First-principles data

α-cristobalite SiO2(101) terminated by 4.9 non-geminal single silanol groups per nm², reaction O-Hf(NEtMe)3* + OH → O-Hf(NEtMe)2(OH)* + NEtMe (ligand's substitution by a radical; following O-H* + Hf(NEtMe)4 → O-Hf(NEtMe)3* + HNEtMe; the grafted Hf is bonded to one O and one OH of the surface), 1.63 nm² simulation cell by RPBE//r2SCAN+rVV10 (remark: not checked against measurements) -> energy of the separated products relative to the separated reactants -2.37 eV
CH2CCH* dissociation to CHCCH* + H* at the (321) surface of molybdenum by RPBE//rev-vdW-DF2 (remark: not checked against measurements) -> surface reaction energy ΔE, each adsorbate in its own cell -0.42 eV
H atom transfer from adsorbed CHC to the Si-terminated C54-TiSi2(111) surface, leaving C2* by RPBE//rev-vdW-DF2 (remark: not checked against measurements) -> surface reaction energy ΔE, each adsorbate in its own cell 0.47 eV
the reaction cyclo[CCHCHCHCHCH]* + O* → cyclo[CCCHCHCHCH]* + OH* on Ru(0001) by optB88-vdW//rev-vdW-DF2 (remark: not checked against measurements) -> surface reaction energy ΔE, each adsorbate in its own cell 0.99 eV
Si(111), with one Cl on each top Si atom, etch step (*Si)2SiCl2 → the surface without it + SiCl2(g) (SiCl2 leaving; once the site has reacted with 1 Cl2), 1.15 nm² cell by rev-vdW-DF2//r2SCAN+rVV10 (remark: r2SCAN+rVV10 missed its lab check on desorption; an adsorbed atom starts beneath the surface; includes the strain of a crowded layer) -> ΔE_rxn including desorption of the products 0.12 eV
amorphous HfO2 with 6.7 OH per nm², reaction O-H* + HfI4 → O-HfI3* + HI at a full inhibitor layer of trimethoxy(propyl)silane (bound by Si(nPr)(OMe)3 + H* → SiC5H13O2* + CH4O; 2.5 per nm²), less one molecule per cell,, 1.19 nm² cell by optB88-vdW//r2SCAN+rVV10 (remark: not checked against measurements; one patch of a glass that a learned potential made) -> reaction energy between isolated reactants and isolated products -0.66 eV
reaction Co(EtCp)2* + O* → Co(cyclo[C(CHCH3)CHCHCHCH])(EtCp)* + OH* on Co(0001) by rev-vdW-DF2 (remark: this method puts whole depositions too far uphill) -> surface reaction energy ΔE, each adsorbate in its own cell -0.43 eV
the reaction SiH2I2* → SiHI2* + H* on Si-terminated tetragonal MoSi2(112) precovered with 12.1 O per nm², 1.24 nm² cell by optB88-vdW//rev-vdW-DF2 (remark: not checked against measurements; the surface itself rearranges; the layer has a lower arrangement that the search missed; may include a further rebuilding of the surface) -> surface reaction energy ΔE, each adsorbate in its own cell -0.29 eV
splitting of SiClN(CH3)2* into N(CH3)2* and SiCl* on the NbSi2(10-12) surface with silicon as the outermost layer by rev-vdW-DF2 (remark: not checked against measurements) -> surface reaction energy ΔE, each adsorbate in its own cell -0.35 eV
conversion of the ring species cyclo[CCCH2CH2CHCHCHCH2]* to cyclo[CCCH2CH2CCHCHCH2]* with release of H* onto Rh(211) by r2SCAN+rVV10//rev-vdW-DF2 (remark: not checked against measurements; the slab's lower magnetic state isn't used) -> surface reaction energy ΔE, each adsorbate in its own cell 0.26 eV
Ta(CH3)2(ads) → Ta(CH2)(CH3)(ads) + H(ads) on Si-terminated TaSi2(10-12) by RPBE//rev-vdW-DF2 (remark: this method puts whole depositions too far uphill) -> surface reaction energy ΔE, each adsorbate in its own cell -0.27 eV
CHNH_ad → HCN_ad + H_ad on RhSi(011) (MnP-type, Si-terminated, axes b < a < c) by rev-vdW-DF2 (remark: not checked against measurements) -> surface reaction energy ΔE, each adsorbate in its own cell 0.60 eV
a-Al2O3 with a surface OH coverage of 7.2 per nm², reaction MoCl5 → MoCl4* + Cl* at a full inhibitor layer of 1-octanethiol (bound by OctSH + OH* → C8H17S* + H2O; 4.5 per nm²), less one molecule per cell,, 1.11 nm² periodic slab model by r2SCAN+rVV10 (remark: not checked against measurements; a product has no bond to the surface, and might desorb; a surface atom is drawn up, over an unknown barrier; one patch of a glass that a learned potential made; the slab has a lower form) -> ΔE_rxn (separated reactants → adsorbed products) -0.64 eV
reaction AlCpI* → Al(Cp)* + I* on Al-terminated Al3Ta(110) by optB88-vdW//rev-vdW-DF2 (remark: this method puts whole depositions too far uphill) -> surface reaction energy ΔE, each adsorbate in its own cell 0.18 eV
CHOH* dissociation to COH* + H* on the TiN(100) surface exposing both N and Ti by r2SCAN+rVV10//rev-vdW-DF2 (remark: not checked against measurements) -> surface reaction energy ΔE, each adsorbate in its own cell 1.00 eV
reaction Ta(N(CH3)2)(NH)* → Ta(N(CH3)2)* + NH* on N-terminated ε-TaN(10-11) by RPBE//rev-vdW-DF2 (remark: this method puts whole depositions too far uphill) -> surface reaction energy ΔE, each adsorbate in its own cell -0.15 eV
a-Si3N4 with an areal density of 4.3 per nm² for NH2 and 4.3 per nm² for NH, reaction [C8H17O3P]H* + RuO4 → [C8H17O3P]ORuO2(OH)* at a full inhibitor layer of octylphosphonic acid (bound by OctPO3H2 + NH2* → PC8H18O3* + NH3; 4.3 per nm²), 1.16 nm² periodic slab model by HSE06-D3(BJ)//r2SCAN+rVV10 (remark: not checked against measurements; its edge-sharing tetrahedra may be unusually reactive; one patch of a glass that a learned potential made; the slab has a lower form) -> ΔE_rxn (separated reactants → adsorbed products) -2.27 eV
AlH3F* dissociation to AlH2F* + H* at the (110) surface of tungsten by optB88-vdW//rev-vdW-DF2 (remark: this method puts whole depositions too far uphill) -> surface reaction energy ΔE, each adsorbate in its own cell -0.16 eV
hydroxylated w-ZnO(0001) with 5.6 bridging OH nm⁻², reaction O-H* + Hf(NMe2)4 → O-Hf(NMe2)3* + HNMe2 (Hf(NMe2)4 = tetrakis(dimethylamido)hafnium), 1.08 nm² periodic slab model by rev-vdW-DF2//r2SCAN+rVV10 (remark: not checked against measurements; the polar slab has an unscreened field) -> ΔE_rxn (separated reactants → adsorbed products) -3.20 eV, reaction energy between isolated reactants and isolated products -2.45 eV, overall reaction energy, separated reactants to separated products (annealed surface) -3.10 eV, product desorption energy 0.75 eV
a-SiCN:H with 39 at.% H (modeled as Si36N22C28H54), reaction Si-C + NH3 → Si-NH2 + H-C of one molecule with one Si-C bond, one bond chosen as representative, 1.85 Å long, coordination 1 N + 3 C at the attacked Si and 1 H + 3 Si at the leaving C, angles to the bond at that C 104°, 111°, 116° by r2SCAN on r2SCAN+rVV10 geometries (remark: the same calculation in r2SCAN+rVV10 missed its lab check on reaction energies; the glass is a bond-switching model; other bonds change too) -> ΔE_rxn (vs. free molecule + empty glass, negative = favourable) 1.90 eV
Mo native oxide, modeled as a-MoO3 with 4.1 OH/nm², reaction MoCl5 → MoCl4* + Cl* at a full inhibitor layer of aniline (bound by aniline + OH* → C6H6N* + H2O; 2.7 per nm²), 1.46 nm² periodic slab model by r2SCAN+rVV10 (remark: not checked against measurements; one patch of a glass that a learned potential made) -> ΔE_rxn (separated reactants → adsorbed products) -1.01 eV
reaction Pt(MeCp)* → Pt(cyclo[C(CH2)CHCHCHCH])* + H* on Si-terminated PtSi(011) (axes b < a < c) by rev-vdW-DF2 (remark: this method puts whole depositions too far uphill) -> surface reaction energy ΔE, each adsorbate in its own cell -0.85 eV
reaction Ir(hfac)(CO)2* + O* → Ir(CF3C(O)CC(CF3)O)(CO)2* + OH* on Ir(211), hfac: hexafluoroacetylacetonate by optB88-vdW//rev-vdW-DF2 (remark: this method puts whole depositions too far uphill) -> surface reaction energy ΔE, each adsorbate in its own cell 0.23 eV
a-InGaZnO4 with a surface OH coverage of 6.9 per nm², reaction O-H* + Ru(tmm)(CO)3 → O-Ru(CO)3(tmm·H)* (Ru(tmm)(CO)3 = tricarbonyl(trimethylenemethane)ruthenium) at a full inhibitor layer of butanethiol (bound by BuSH + OH* → C4H9S* + H2O; 5.2 per nm²), less one molecule per cell,, 1.16 nm² periodic slab model by rev-vdW-DF2//r2SCAN+rVV10 (remark: not checked against measurements; one patch of a glass that a learned potential made; the slab has a lower form) -> ΔE_rxn (separated reactants → adsorbed products) 2.16 eV
AlHI2* dissociation to AlHI* + I* at the (111) surface of copper by r2SCAN+rVV10//rev-vdW-DF2 (remark: this method puts whole depositions too far uphill; an adsorbate has partly split) -> surface reaction energy ΔE, each adsorbate in its own cell -0.04 eV
the reaction RhH(PF3)3* → Rh(PF3)3* + H* on Al/Rh-terminated RhAl(110) by rev-vdW-DF2 (remark: this method puts whole depositions too far uphill) -> surface reaction energy ΔE, each adsorbate in its own cell -0.17 eV